4H-SiC, (H_i–B_C) defect complex, ground-state structure at each charge state q / r2SCAN (remark: not checked against measurements) / V_rel (q = 0) 6.4 Å^3 / formation energy sensitivity to equibiaxial tensile strain in the (001) plane for the defect with charge 0, ∂E_form/∂ε -157 meV/% / strain derivative of the defect formation energy for uniaxial stress along [100] (tensile strain positive), charge state 0, minimum over defect orientations -81 meV/% / strain derivative of the defect formation energy for uniaxial stress along [100] (tensile strain positive), charge state 0, maximum over defect orientations -54 meV/%
monoclinic HfO2, point defect Lu_Hf, ground-state structure at each charge state q / DD-r2SCAN (remark: not checked against measurements) / Ω_rel for q = -1 with E_F at the valence-band maximum 6.0 Å^3 / relaxation volume in charge state -1 with the Fermi level at the conduction band minimum 4.7 Å^3 / dE_f/dε_∥ ((001) biaxial strain, tension positive, charge state -1, E_F = E_VBM) -123 meV/% / dE^f/dε under [100] uniaxial tension, charge state -1, E_F = E_V -74 meV/%
hcp Co (P63/mmc), vanadium (V, which isn't a vacancy) on Co's site / PBEsol (remark: the same calculation in RPBE missed its lab check) / relaxation volume 0.6 Å^3 / slope of the defect formation energy versus biaxial strain in the (001) plane (tensile positive) -26 meV/% / dE_f/dε (uniaxial stress ∥ [100], tensile ε > 0) -7 meV/%
diamond cubic Si (Fd-3m), interstitial F, in the lowest form on its migration path / r2SCAN (remark: this method missed its lab check) / Ω_rel for q = -1 with E_F at the valence-band maximum 5.7 Å^3 / relaxation volume in charge state -1 with the Fermi level at the conduction band minimum 8.6 Å^3
Mo3Si (Pm-3n), Pt on Si's site / r2SCAN / point-defect relaxation volume from a 216-site supercell calculation 4.3 Å^3 / shortest defect–Mo distance 2.77 Å / Bader charge of the Pt defect atom -1.43 e
sapphire (Al2O3), point defect W_i, ground-state structure at each charge state q / HSE06 (remark: not checked against measurements) / Ω_rel for q = +2 with E_F at the valence-band maximum 21.2 Å^3 / relaxation volume in charge state +2 with the Fermi level at the conduction band minimum 37.6 Å^3
wurtzite AlN (P63mc), (H_i–Zr_Al) defect complex, ground-state structure at each charge state q / HSE06 (remark: the pair may not be bound; not checked against measurements) / Ω_rel for q = +2 with E_F at the valence-band maximum 10.6 Å^3 / relaxation volume in charge state +2 with the Fermi level at the conduction band minimum 24.5 Å^3 / dE_f/dε_∥ ((001) biaxial strain, tension positive, charge state +2, E_F = E_VBM) -63 meV/% / minimum ∂E_form/∂ε over orientations, uniaxial tension along [100] with lateral relaxation, charge state +2, Fermi level at E_v -26 meV/% / upper limit over orientations of the formation energy vs. tensile strain slope, uniaxial stress along [100], charge +2, Fermi energy at the valence band edge -21 meV/%
monoclinic ZnGaInO4 (P2/m), (V_Ga–Hf_In) defect complex, cation-ordered structure, lowest-energy configuration for each charge state / HSEsol (remark: not checked against measurements) / Ω_rel for q = -1 with E_F at the valence-band maximum 1.8 Å^3 / relaxation volume in charge state -1 with the Fermi level at the conduction band minimum -1.8 Å^3
B20 CoSi (P213), Si on Co's site / r2SCAN (remark: not checked against measurements) / relaxation volume 5.6 Å^3 / slope of the defect formation energy versus biaxial strain in the (001) plane (tensile positive) -106 meV/% / dE_f/dε (uniaxial stress ∥ [100], tensile ε > 0) -38 meV/%
hexagonal La2O3, point defect In_i, in the energetically most favorable arrangement on its migration route / PBEsol (remark: a rival form or path lies close; not checked against measurements) / Ω_rel for q = +1 with E_F at the valence-band maximum 22.8 Å^3 / relaxation volume in charge state +1 with the Fermi level at the conduction band minimum 23.1 Å^3